Compound & Space group & Case & Functional & Remark & Result \\
\hline
Ba$_6$Ni$_5$O$_{15}$ & R32, rhombohedral & - & SevenNet-0 (machine-learned potential) & - & volume 14 Å^3/atom \\
Hf$_2$Ti$_2$In & Pmmm, orthorhombic & -1% isotropic strain within the (001) plane & GGA-PBEsol & doubtful & total energy per atom referenced to zero strain 2.240 meV per atom \\
Au$_3$Cu$_2$ & P$\bar{3}$m1, trigonal & under uniaxial strain of +3.6% in the [11$\bar{2}$0] direction, other dimensions fixed & r²SCAN & - & density of states within about 0.2 eV of the Fermi energy 0.315 states/eV per atom; uniaxial stress (+ tensile, − compressive) 5.381 GPa \\
HfZrS$_2$Se$_2$ & C2/m, monoclinic & - & r2SCAN+rVV10 & - & calculated energy gap 0.7 eV \\
ZrCo$_2$Zn & Fm$\bar{3}$m, cubic & - & GGA-PBEsol & - & D$_{calc}$ 8.676 g cm⁻³; ⟨d$_{NN}$⟩ 2.574 angstrom; unit-cell parameter a 5.945 angstrom; mean Zn-site bond distance (CN = 8) 2.574 angstrom \\
C$_{12}$O$_{12}$Ru$_4$S$_4$ & I$\bar{4}$3m, cubic & at 3 GPa & TASK & - & electron effective mass 3.50 m₀ \\
NbPd$_2$ & Immm, orthorhombic & at 3 GPa & HSE12s & - & volume 15 Å^3/atom \\
orthorhombic SrCaY4O8 & No. 38 & - & GGA-PBEsol & - & electron effective mass 0.75 m₀ \\
BrI & Cmcm, orthorhombic & -2% isotropic strain within the (001) plane & rev-vdW-DF2 & doubtful: it relaxed to a cell whose proportions differ from the given one's by over 8% & volume 35 Å^3/atom \\
MoIr$_2$Co & Cmcm, orthorhombic & +0.75% isotropic strain within the (001) plane & SG4 & - & volume 13 Å^3/atom \\
Tl$_2$TeCl$_4$Br$_2$ & I4/mmm, tetragonal & - & LAK & - & volume 31 Å^3/atom \\
Sc2PdZn & Fm-3m & - & DFT-LDA & - & volume 17 Å^3/atom \\
PbGa2Se2Te2 & Cccm & - & GGA-PBEsol & - & harmonic mean of the directional hole effective masses 0.458 m₀; shear modulus (VRH average) 12.98 GPa; Young's modulus (Voigt–Reuss–Hill average) 34.52 GPa; VRH Poisson's ratio 0.330; longitudinal sound velocity v$_l$ (polycrystalline) 2.843 km/s \\
MgY2Te4 & R-3m & on the lattice of MgBi2Te4 & r2SCAN+D3(BJ) & - & C33 41.57 GPa; C44 11.90 GPa; VRH Poisson's ratio 0.243 \\
Cs$_2$RuI$_6$ & Fm$\bar{3}$m, cubic & - & MACE-MPA-0 (machine-learned potential) & - & longitudinal sound velocity v$_l$ (polycrystalline) 1.584 km/s; polycrystalline shear wave velocity 0.797 km/s; Debye characteristic temperature from elastic data 75.15 K \\
Rb$_2$TiClBr$_5$ & I4mm, tetragonal & - & r²SCAN & - & median energy of optical excitations 6.044 eV \\